Computed values

Formula	Symmetry	Method	Interband contribution to ε2 at 0.5 eV	Interband contribution to ε2 at 0.75 eV	Interband contribution to ε2 at 1 eV	Interband contribution to ε2 at 1.25 eV	Interband contribution to ε2 at 1.5 eV	Interband contribution to ε2 at 2 eV
Mg6RhCu2	P-3m1	DFT-r2SCAN	79	42	22	19	19	19
Cr1 Mg1 Se2	P4/mmm	DFT-r2SCAN	11	20	5.0	1.4	0.88	0.45
Ca6 Pd5 Zn1	Immm	DFT-r2SCAN	27	40	56	29	17	7.2
Cu2 Sn2 Sr1	C2/m	DFT-r2SCAN	25	20	14	12	14	16
Sc3Rh2PdGa3	P-62m	DFT-r2SCAN	85	58	34	26	20	17
La3Au2Zn	Cmmm	DFT-r2SCAN	56	45	30	22	19	19
Ag4 Mg3 Zn2	C2/m	DFT-r2SCAN	60	19	7.3	4.8	3.0	7.7
Ba1 Ga3 Ni2	Cmcm	DFT-r2SCAN	79	49	29	24	18	16